Simulation summary

Crystal  System  Functional  Remark  Result
CH3C(CH3)CH3* dissociation to CH3C(CH2)CH3* + H* on the HfN(100) surface exposing both Hf and N  -  optB88-vdW//rev-vdW-DF2  the same calculation in rev-vdW-DF2 missed its lab check  E_TS − E_IS, with the adsorbed reactant as initial state 1.35 eV
Co(CH2CHCH2)(CO)3(ads) → Co(CO)3(ads) + CH2CHCH2(ads) on CoSi2(111) (Si termination, I precoverage 6.1 nm⁻²)  slab cell with a surface area of 1.49 nm²  optB88-vdW//rev-vdW-DF2  the same calculation in rev-vdW-DF2 missed its lab check on clean surfaces' barriers; the barrier may be far too high, as the path may not begin at the reactant's lowest pose; the layer rearranges into a higher form than its reference, and a lower one may exist; the search may have missed a lower arrangement of the layer; a lower path may have been missed  E_TS − E_IS, with the adsorbed reactant as initial state 2.14 eV; E_TS − E(gas-phase reactant) 1.54 eV
splitting of adsorbed SiHCl3 into adsorbed SiHCl2 and one chlorine adatom on Si-terminated TaSi2(10-12) with silicon predeposited at an areal density of 11.8 atoms/nm²  slab cell with a surface area of 1.53 nm²  rev-vdW-DF2  this method missed its lab check on clean surfaces' barriers  E_TS − E_IS, with the adsorbed reactant as initial state 0.57 eV; reverse activation barrier from the separately adsorbed products 1.64 eV; E_TS − E(gas-phase reactant) 0.08 eV
the reaction Ru(dmbd)(CO)3* → Ru(CH3C(CH)C(CH2)CH3)(CO)3* + H* on Al/Ru-terminated RuAl(110)  dmbd: 2,3-dimethylbutadiene  r²SCAN+rVV10//rev-vdW-DF2  the same calculation in rev-vdW-DF2 missed its lab check; the slab's lower magnetic state isn't used  E_TS − E_IS, with the adsorbed reactant as initial state 0.26 eV; E_TS − E(gas-phase reactant) -3.32 eV